Calculated properties

InGaZnO4 (P2/m), W on In's site next to a vacancy of In, Ga and Zn ordered in rows, charge +2, spin 1, on the In site with 6 O at a mean 2.19 Å and the In site with 6 O at a mean 2.19 Å, about C2 symmetry, nucleus: Zn with 5 O at 1.95 to 2.18 Å, 2.04 Å from the atom with the most spin, mean of 2 alike by r²SCAN on HSE06 geometries → ⁶⁷Zn electric quadrupole coupling e²qQ/h 12.7 MHz, Voronoi spin population of the atom 0.037 electrons
wurtzite ZnO (P6₃mc, no. 186), (v_O + N_O) complex, charge 0, spin 1/2, about Cs symmetry, nucleus: Zn with 3 O at 1.93 to 1.98 Å, 3.37 Å from the atom with the most spin by r²SCAN on HSE06 geometries (remark: this charge is never the stable one) → ⁶⁷Zn electric quadrupole coupling e²qQ/h 40.0 MHz, Voronoi spin population of the atom 0.121 electrons